DFT results

Ga₂O₃ with an amorphous structure, Ga atom (neighbours O at 1.83, 1.88, 1.93, 1.95 and 2.14 Å; nearest metal Ga at 2.91 Å; 3.73 Å from the defect) at interstitial H (charge 0; as a hydroxyl; nearest metals Ga at 2.2 Å, Ga at 2.6 Å, Ga at 2.7 Å, Ga at 2.7 Å and Ga at 2.7 Å) by DFT (r2SCAN) (remark: not checked against measurements; a learned potential made the glass; this method's Ga and In couplings were 30 to 70% too small in two measured radicals; the isotropic part lacks core polarization; this form is never the stable one in HSE06) => isotropic hyperfine parameter for ⁶⁹Ga -19.1 MHz, principal value of A(⁶⁹Ga) with the smallest magnitude -18.8 MHz, gallium-69 principal hyperfine parameter A of intermediate magnitude -18.9 MHz, principal ⁶⁹Ga hyperfine coupling constant of largest magnitude -19.5 MHz
the gas-phase dissociative ionization e⁻ + MgI(OH) → MgI + OH⁺ + 2 e⁻ by ωB97M-V//ωB97X-D3(BJ) (remark: not checked against measurements) => thermodynamic energy threshold E_thr at 0 K 17.60 eV
titanium-doped Hf₀.₅Zr₀.₅O₂, antipolar orthorhombic phase (Pbca), dopant concentration 37.5% of cation sites, stress-free, one quasi-random Ti12Hf10Zr10O64 cell by DFT (r2SCAN) (remark: not checked against measurements) => energy above the monoclinic phase 85.9 meV per formula unit
gaseous Ga(GeH3)Cl, name: chloro(germyl)gallium by ωB97M-V//ωB97X-D3(BJ) (remark: not checked against measurements) => IE_ad (rearranged cation structure) 6.22 eV
wurtzite zinc oxide (space group No. 186), O vacancy, charge +2 by DFT-PBEsol (remark: a lower structure may have been missed; this charge state may not be the stable one) => d(vac–Zn) for the 3 Zn atoms closest to the vacancy 2.40 angstrom, distance from the vacancy site to the 4th closest Zn atom 2.47 angstrom
adsorbed CH₃CH(CH₃)NC(CH₃)N on Co/Si-terminated CoSi(100) by RPBE//rev-vdW-DF2 (remark: the same calculation in rev-vdW-DF2 missed its lab check) => ΔEf (vs. CH₄(g), NH₃(g), H₂(g)) 5.91 eV
bare Pt(111) surface, reaction Hf(NMe2)4 → C8H23HfN4* + H* (by C-H scission; Hf(NMe2)4 = tetrakis(dimethylamido)hafnium), 1.07 nm² cell, gas at 10 Pa by transition-state theory on optB88-vdW//r2SCAN+rVV10 (remark: r2SCAN+rVV10 missed its lab check on sticking probabilities; assumes that the H is carried off; its electronic state is in doubt) => log10 of the net rate per site in s⁻¹ at 150 °C, ignoring competing reactions 4.1, log10 of the net rate per site in s⁻¹ at 250 °C, ignoring competing reactions 4.1, log10 of the net rate per site in s⁻¹ at 350 °C, ignoring competing reactions 4.0, log10 of the net rate per site in s⁻¹ at 450 °C, ignoring competing reactions 4.0
a parallel bilayer of InSe in AbbA BccB stacking, under a vertical pressure of 1 GPa, sites lettered from the bottom, anions in capitals by rev-vdW-DF2 (remark: not checked against measurements; sensitive to the choice of valence shells) => interlayer spacing d (between the facing atomic planes) 2.838 angstrom
the Al adatom on Al/Au-terminated fluorite AuAl2(110), ideal cut by PBEsol + transition-state theory with r2SCAN vibrations (remark: the same calculation in r2SCAN missed its lab check on pure metals' adatoms; this ideal face wouldn't be stable in equilibrium) => log10[Dd (cm²/s)] across [1̄10] at T = 300 °C -13.2
InGaZnO₄ with an amorphous structure, Zn atom (neighbours O at 1.89, 1.94 and 2.08 Å; H at 1.66 Å; nearest metal Zn at 2.98 Å; 1.66 Å from the defect) at an O vacancy holding one H (charge -1; as H on metal; the missing O was bonded to 1 In and 3 Zn; nearest metals Zn at 1.7 Å, Zn at 1.9 Å, Zn at 2.6 Å, In at 3.1 Å and Ga at 3.3 Å) by HSE06 on r2SCAN geometries (remark: such values missed their lab check; a learned potential made the glass; metals trap two of the electrons, and in HSE06 such forms are almost never as stable as charge +1) => C_Q (e²qQ/h) of ⁶⁷Zn 23.5 MHz, EFG asymmetry parameter η 0.52
hydroxylated anatase TiO2(001), with 4.7 terminal OH per nm², after adsorbing 3.1 HCl per nm², removal of one surface atom as H2O(g), 1.28 nm² cell by rev-vdW-DF2//r2SCAN+rVV10 (remark: not checked against measurements; an upper bound) => removal energy at the easiest site found, with any ligands taken from the surface 1.18 eV
reaction 1/2 [RuCl2(CO)3]2(g) + HCOOH(g) → Ru(s) + CO2(g) + 3 CO(g) + 2 HCl(g) by RPBE//rev-vdW-DF2 (remark: this method missed its lab check, putting depositions too far uphill) => electronic energy of reaction 2.52 eV, free energy change of the reaction at 200 °C, 1 bar of each gas -0.88 eV, free energy change of the reaction at 300 °C, 1 bar of each gas -1.50 eV, free energy change of the reaction at 400 °C, 1 bar of each gas -2.12 eV
disordered RuO₂ layer on Ru(0001), with 3.8 OH per nm² (a model of ruthenium's native oxide), reaction HfCl4 → HfCl3* + Cl* at a full inhibitor layer of bis(dimethylamino)dimethylsilane (bound by SiMe2(NMe2)2 + H* → SiC4H12N* + C2H7N; 1.9 per nm²), less one molecule per cell,, 1.57 nm² cell by r2SCAN+rVV10 (remark: one patch of a glass that a learned potential made) => reacting Hf–Cl bond distance at the saddle point 2.79 angstrom, reacting Hf–O bond distance at the saddle point 3.29 angstrom, reacting Cl–Ru bond distance at the saddle point 3.32 angstrom
reaction Cu(acac)2* → Cu(CH3C(O)CHC(CH2)O)(acac)* + H* on Al-terminated θ-CuAl2(001) precovered with 3.8 CH3 per nm², 1.83 nm² cell, acac: acetylacetonate by harmonic transition-state theory on rev-vdW-DF2 (remark: this method missed its lab check on clean surfaces' barriers; the surface itself rearranges; it may split as it lands; the search may have missed a lower arrangement of the layer; may be too fast, as any rise to the separated fragments isn't counted) => log10 of the forward rate constant in s⁻¹ at 200 °C 3.9, log10 of the forward rate constant in s⁻¹ at 300 °C 5.3, log10 of the forward rate constant in s⁻¹ at 400 °C 6.4
a-Al₂O₃ with an OH site density of 7.2 sites/nm², reaction O-[C3H9Si]* + GaMe3 → O-GaMe2* + [C3H9Si]Me (GaMe3 = trimethylgallium) at a full inhibitor layer of (dimethylamino)trimethylsilane (bound by SiMe3(NMe2) + H* → SiC3H9* + C2H7N; 2.7 per nm²), 1.11 nm² cell, gas at 10 Pa by transition-state theory on HSE06-D3(BJ)//r2SCAN+rVV10 (remark: not checked against measurements; one patch of a glass that a learned potential made; the slab has a lower form; with estimated vibrations) => log10 of the net rate per site in s⁻¹ at 150 °C, ignoring competing reactions -17.5, log10 of the net rate per site in s⁻¹ at 250 °C, ignoring competing reactions -14.6, log10 of the net rate per site in s⁻¹ at 350 °C, ignoring competing reactions -12.5
Zr lattice-matched in-plane to an V(100) substrate by RPBE (remark: the same calculation in r2SCAN+rVV10 missed its lab check on wetting; the slab's magnetism may be an artefact) => per-atom energy of deposited monolayer 1 relative to the unstrained bulk metal (negative if the film wets the substrate) -0.36 eV, layer-resolved formation energy per atom, ML 2, relative to unstrained bulk metal 0.31 eV, layer-resolved formation energy per atom, ML 3, relative to unstrained bulk metal -0.10 eV, Δγ = (EML/sub − E_sub − N E_bulk)/A -0.64 J m⁻², cohesive energy per atom of the first monolayer on the substrate, including film–substrate bonding, vs. free atoms (positive = bound) 6.02 eV, energy of the substrate-capped first monolayer relative to the uncapped overlayer, per film atom 1.11 eV
pristine Mo(110), O atom (bonded to C, and to 2 Mo of the surface; one of 2 alike) of intact adsorbed CO2, coverage 0.89 per nm² by r2SCAN ΔSCF on r2SCAN+rVV10 geometries (remark: not checked against measurements; at best metastable, as a reacted form is lower) => O 1s binding energy shift relative to O bonded to C in gas-phase CO₂ (work function of the adsorbate-free surface added) -5.81 eV, initial-state term of ΔEB(O 1s) relative to O attached to C in CO₂ gas, after adding the work function Φ of the adsorbate-free surface -0.82 eV, final-state relaxation contribution to the O 1s chemical shift from oxygen bonded to carbon in the free CO₂ molecule, vacuum-referenced by adding the adsorbate-free surface's work function -4.99 eV
bare Cu(111) surface, reaction HfCp2Me2 → Hf(C5H5)Me2* + C5H5* (HfCp2Me2 = bis(cyclopentadienyl)dimethylhafnium), 0.88 nm² cell by rev-vdW-DF2//r2SCAN+rVV10 (remark: not checked against measurements) => reaction energy before product desorption, relative to the separated reactants -0.42 eV
gas-phase abstraction reaction of MoCl₅ with CH₃ to give MoCl₄ and CH₃Cl by CCSD(T)//ωB97X-D3(BJ) (remark: the same calculation in ωB97M-V missed its lab check on activation energies; its basis overbinds saddles with such heavy atoms, so the barrier is probably too low) => TS enthalpy relative to isolated reactants (triplet surface, T = 298 K) 2.2 kJ mol⁻¹
amorphous InGaZnO_x (In/Ga/Zn molar ratio 2/2/1), O atom (bonded to 2 In and 1 Ga; 3.40 Å from the defect) at interstitial H (charge -1; as H on metal; nearest metals In at 1.8 Å, In at 2.1 Å, Ga at 3.3 Å, Zn at 3.4 Å and In at 3.6 Å) by HSE06 on r2SCAN geometries (remark: such values missed their lab check; a learned potential made the glass; usually not the lowest form at this charge) => C_Q(¹⁷O) 5.88 MHz
CCHCH₂CHCCH₂CH₂CHO* + O* → CCHCH₂CHCCH₂CH₂CO* + OH* on Ir(111) by RPBE//rev-vdW-DF2 (remark: not checked against measurements) => energy of reaction with all species adsorbed separately -0.68 eV
[LaF₅(OH)]³⁻ dissolved in water, octahedral, singlet by B3LYP-D4/C-PCM with no outer waters => interatomic distance between bonded lanthanum and fluorine atoms 2.398 angstrom, length of the La–O(H) bond 2.422 angstrom
the gas-phase dissociation YCl2⁻ → YCl + Cl⁻ by ωB97M-V//ωB97X-D3(BJ) (remark: not checked against measurements) => dissociation energy at 0 K 2.87 eV
4H-SiC (space group P63mc), B on C's site next to interstitial H, 4H polytype, charge -1, spin 1/2, on the quasi-cubic site of C, about Cs symmetry, nucleus: Si with 3 C at 1.89 to 1.91 Å and 1 B at 1.93 Å, 2.9 Å from the atom with the most spin, mean of 2 alike by DD-PBE0 on HSE06 geometries (remark: this charge is never the stable one; the isotropic part lacks core polarization) => ²⁹Si isotropic hf coupling (Axx + Ayy + Azz)/3 -14.6 MHz, axial spin-dipolar term b of the ²⁹Si A-tensor (A∥ = a_iso + 2b) -4.19 MHz